| crystal | theory | remark | calculated insulator bandgap Eg [eV] |
|---|---|---|---|
| GaAs covered by P2O5 | dielectric-dependent PBE0 | a learned potential made the glass; this method failed its lab check | 8.908 |
| amorphous Y0.6Al0.4O1.5 on monolayer MoS2 | dielectric-dependent PBE0 | a learned potential made the glass; this method failed its lab check | 6.206 |
| Ge7Sn covered by Ba0.6Si0.4O1.4 | dielectric-dependent PBE0 | a learned potential made the glass; this method failed its lab check | 6.279 |
| Si3Ge covered by Mg0.9Sm0.1O1.05 | dielectric-dependent PBE0 | a learned potential made the glass; this method failed its lab check; 4f levels left out | 5.650 |
| GaN covered by Nd0.6Ti0.4O1.7 | dielectric-dependent PBE0 | a learned potential made the glass; 4f levels left out | 5.193 |
| 4H-SiC covered by Zr0.7Ti0.3O1.71N0.19 | dielectric-dependent PBE0 | a learned potential made the glass | 4.453 |
| amorphous Hf0.8B0.2O1.9 on Si | dielectric-dependent PBE0 | a learned potential made the glass; this method failed its lab check | 6.320 |
| amorphous Ti0.9Sc0.1O1.95 on 4H-SiC | dielectric-dependent PBE0 | a learned potential made the glass | 4.767 |
| amorphous Tb1O0.91N0.39 on GaAs | dielectric-dependent PBE0 | a learned potential made the glass; this method failed its lab check; 4f levels left out | 3.197 |
| amorphous Y2O3 on 4H-SiC | dielectric-dependent PBE0 | a learned potential made the glass | 5.461 |
| 4H-SiC covered by Ta0.9Nb0.1O2.5 | dielectric-dependent PBE0 | a learned potential made the glass | 5.450 |
| amorphous PTaO5 on 4H-SiC | dielectric-dependent PBE0 | a learned potential made the glass | 6.405 |
| SiGe covered by Sc2O3 | dielectric-dependent PBE0 | a learned potential made the glass; this method failed its lab check | 5.777 |
| Si3Ge covered by Zr0.7Ca0.3O1.7 | dielectric-dependent PBE0 | a learned potential made the glass; this method failed its lab check | 5.947 |
| Si covered by Zn0.9Hf0.1O0.67N0.29 | dielectric-dependent PBE0 | a learned potential made the glass; this method failed its lab check | 2.448 |
| amorphous Hf0.7Ge0.3O2 on GaN | dielectric-dependent PBE0 | a learned potential made the glass | 6.057 |
| GaN covered by Mg0.6Zn0.4O0.86N0.1 | dielectric-dependent PBE0 | a learned potential made the glass | 3.629 |
| GaN covered by Sr0.8Nb0.2O1.3 | dielectric-dependent PBE0 | a learned potential made the glass | 5.031 |
| Si covered by Ta0.8Si0.2O1.46N0.63 | dielectric-dependent PBE0 | a learned potential made the glass; this method failed its lab check | 4.129 |
| 4H-SiC covered by Tm0.5Zn0.5O0.91N0.23 | dielectric-dependent PBE0 | a learned potential made the glass; 4f levels left out | 3.319 |
| InAlAs2 covered by La2Si2O7 | dielectric-dependent PBE0 | a learned potential made the glass; this method failed its lab check | 6.751 |
| amorphous Hf0.6Sn0.4O2 on GaN | dielectric-dependent PBE0 | a learned potential made the glass | 4.602 |
| amorphous Al0.9Si0.1O1.55 on GaN | dielectric-dependent PBE0 | a learned potential made the glass | 7.502 |
| amorphous Mg0.7In0.3O1.15 on 4H-SiC | dielectric-dependent PBE0 | a learned potential made the glass | 4.047 |
| SiGe3 covered by Dy2Si2O7 | dielectric-dependent PBE0 | a learned potential made the glass; this method failed its lab check; 4f levels left out | 7.259 |
| amorphous HfTiO4 on InGaAs2 | dielectric-dependent PBE0 | a learned potential made the glass; this method failed its lab check | 5.129 |
| 4H-SiC covered by Al0.9Nb0.1O1.6 | dielectric-dependent PBE0 | a learned potential made the glass | 6.923 |
| single-layer WSe2 covered by Al0.7Si0.3O1.2N0.3 | dielectric-dependent PBE0 | a learned potential made the glass; this method failed its lab check | 6.467 |
| SiGe covered by Al0.6Mg0.4O1.3 | dielectric-dependent PBE0 | a learned potential made the glass; this method failed its lab check | 6.853 |
| Ga2AsSb covered by Ta0.8Si0.2O2.4 | dielectric-dependent PBE0 | a learned potential made the glass; this method failed its lab check | 6.054 |
| Si3Ge covered by Si0.6Ca0.4O1.6 | dielectric-dependent PBE0 | a learned potential made the glass; this method failed its lab check | 7.885 |
| 4H-SiC covered by Al2Ti2O7 | dielectric-dependent PBE0 | a learned potential made the glass | 5.571 |